First-principles data

1. wurtzite BeO (space group P63mc), F on O's site: HSE06 (remark: some electrons of F_O(-3) may be the host's own) spin magnetic moment in the -3 charge state 0 μB